r²SCAN ΔSCF run on InGaZnO4 quenched into the amorphous state at 3 K ps⁻¹, O atom (neighbours Ga at 1.83 Å (which has 4 O), Zn at 1.89 Å (3 O), Zn at 1.97 Å (4 O); 2.54 Å from the defect) at an O vacancy holding one H (charge -1; as H on metal; the missing O was bonded to 1 Ga and 2 Zn; nearest metals Ga at 1.8 Å, Zn at 2.0 Å, Zn at 2.7 Å, Ga at 3.0 Å and Ga at 3.3 Å) (remark: not checked against measurements; a learned potential made the glass; metals trap two of the electrons, and in HSE06 such forms are almost never as stable as charge +1; includes a lasting rearrangement of the glass; without the cell's charged background, about 0.2 eV higher per unit of positive charge) finished: core-level O 1s binding-energy shift (relative to its element's mean in the defect-free film) = -0.41 eV
r²SCAN-D4//ωB97X-D3(BJ) run on dissociation of SiFClI2 into SiFI2 and Cl in the gas phase (remark: not checked against measurements) finished: bond dissociation energy at 0 K = 4.41 eV